Computed values

Formula	Symmetry	Method	ΔH_f [eV/atom]
HfMoSi	Pnma	DFT (r2SCAN)	-0.74